First-principles data

1. 3R-molybdenum disulfide [R3m], 2D sheet, 2-layer-thick film: MACE-MPA-0+D3(BJ) (machine-learned potential) cleavage energy E_cl 0.62 J/m2
2. NbWS₃Te [P3m1], substitutional As impurity at the S site (As_S) (site 1 of 3), substituted fraction x = 1/12: SevenNet-l3i5 (machine-learned potential) (remark: doubtful: it includes the strain energy of another functional's geometry) ΔE_sub 1.34 eV
3. α-quartz beryllium fluoride(0001) surface [P3₁21], film thickness 10.6 Å: r2SCAN ionization potential 10.16 eV
4. PbTiBr₆ [R3], 2D sheet, 2-layer-thick film: rSCAN (remark: doubtful) electron affinity (EA) 5.62 eV
5. Ga₆AsP₂Sb₃ [P31m]: LDA density of states within about 0.4 eV of the Fermi energy 0.058 states/eV per atom, mixing enthalpy with respect to P3m1 Ga₂AsSb and P3m1 Ga₂PSb -1.729 meV atom⁻¹
6. CdMnTe₂(112̄0) surface [R3m], film thickness 9.2 Å: vdW-DF2 (remark: not the ground state) electron affinity (EA) 4.38 eV
7. In₂GaBAl₄N₈ [Cm]: PBEsol crystal density 4.963 g cm⁻³, avg. NN distance r_NN 1.826 Å, a 10.24 Å, lattice parameter b 6.299 Å, lattice constant c 7.495 Å, conventional-cell β 132.8 degrees
8. FeCo₃PtNi₃ [Pmm2]: LDA density of states within about 0.4 eV of the Fermi energy 1.244 states/eV per atom, spin polarization around the Fermi energy -41.04 %, largest single-site spin moment (m_max) 2.609 μB
9. Zn₂SSe(112̄0) surface [P3m1], film thickness 3.9 Å: PBEsol ionization potential 6.15 eV
10. CsNaF₂(112̄0) surface [R3̄m], film thickness 7.6 Å: PET-MAD-S 1.6+D3(BJ) (machine-learned potential) specific surface energy 0.28 J/m2
11. TiNiGe [Pnma], (001) surface, 10.6 Å film: vdW-DF-C09 WF 3.74 eV
12. TaNbRu₂(110) surface [P4/mmm], film thickness 4.3 Å: PBE avg. NN distance r_NN 2.615 Å, vertical distance between the film's topmost and bottommost nuclei 2.126 Å, shortest interatomic contact 2.602 Å
13. SrPbCl4, (11-20) film, about 8 Å thick ({110} on the underlying cubic axes), with Ca for the outermost Pb: r2SCAN electron affinity (EA) 1.86 eV
14. Ga2TeS2 [P1]: PBE V/N 27.0 A^3/atom
15. Sb₂SeSTe [P2/m]: LDA (remark: doubtful: it includes the strain energy of another functional's geometry) mixing enthalpy with respect to R3̄m Sb₂Se₂Te and R3̄m Sb₂S₂Te 0.615 meV atom⁻¹
16. NaCl-type yttrium antimonide, substitutional Ti impurity at the Y site (Ti_Y), substituted fraction x = 1/16: PBEsol ΔE_sub 2.17 eV
17. FeB-type titanium monosilicide [Pnma], neutral C interstitial (Cᵢ), 32-site supercell: r2SCAN density of states within about 0.4 eV of the Fermi energy 0.412 states/eV per atom
18. Li2CdGeO4 [Pmn21]: MACE-MPA-0 (machine-learned potential) ΔE_f -1.91 eV per atom
19. Cd₂SSe(112̄0) surface [R3̄m], film thickness 3.9 Å: PBEsol electron affinity (EA) 4.34 eV
20. Bi₂Sb₂Se₃Te₃ [Pm]: PET-OMat-S+D3(BJ) (machine-learned potential) V/N 30.2 A^3/atom
21. ZrTi3O8 [Cm]: RPBE computed max. energy gap near E_F 2.289 eV, computed HOMO-LUMO gap 2.289 eV
22. GaAlNAs [P3m1]: r2SCAN density of states within about 0.2 eV of the Fermi energy 0.121 states/eV per atom
23. ScCu₃In₂O₆(010) surface [C2/m], film thickness 4.9 Å: PBE+U electron affinity (EA) 3.73 eV
24. Na3ZrF8 [Cmcm], neutral Na vacancy (site 2 of 2), 24-atom cell: PBE average displacement of first-nearest-neighbor atoms away from the defect site 0.494 Å, maximum host-atom displacement 1.893 Å